Computed values

Q: What does r²SCAN+SOC give for an aluminum-on-tin substitution (Al_Sn) in Ti₄CoSn (space group P4/mcc, No. 124) (on 1 of 4 sublattice sites)?
A: The N(E) within ~0.4 eV of E_F is 1.224 states/eV per atom.

Q: What does LDA give for a palladium-on-platinum substitution (Pd_Pt) in Ba₆PtNi (space group P3̄1c, No. 163) (on 1 of 4 sublattice sites)?
A: The N(E) within ~0.4 eV of E_F is 0.865 states/eV per atom.

Task: estimate the r2SCAN result for a nitrogen-on-tellurium substitution (N_Te) in merenskyite (palladium ditelluride) (on 1 of 18 sublattice sites).
Answer: N(E) within ~0.4 eV of E_F 0.466 states/eV per atom

Task: estimate the HSE06 result for Nb₂CuCS₂ (space group P3m1, No. 156).
Answer: N(E) within ~0.4 eV of E_F 0.212 states/eV per atom

Task: estimate the LDA result for a lead-on-titanium substitution (Pb_Ti) in CaTi₂O₄ (space group Cmcm, No. 63) (on 1 of 12 sublattice sites).
Answer: N(E) within ~0.4 eV of E_F 0.429 states/eV per atom

Q: What does HSE06 give for a chlorine-on-tellurium substitution (Cl_Te) in Hf₅Te₄ (space group I4/m, No. 87) (on 1 of 12 sublattice sites)?
A: The N(E) within ~0.4 eV of E_F is 0.403 states/eV per atom.

Q: What does r²SCAN+SOC give for a neutral selenium antisite on the tungsten site (Se_W) (next to 5 S and 1 Se) in TaW₃S₇Se (space group Pm, No. 6) (24 atoms per supercell)?
A: The N(E) within ~0.4 eV of E_F is 0.339 states/eV per atom.

Task: estimate the r2SCAN result for CaPtZnAl₂ (space group I4mm, No. 107).
Answer: N(E) within ~0.4 eV of E_F 0.450 states/eV per atom